Computed values

| Compound | Space group | Theory | Mean atomic volume [Å³/atom] |
|---|---|---|---|
| GaLi$_2$O$_4$Sc | I$\bar{4}$ | DFT (r2SCAN) | 12 |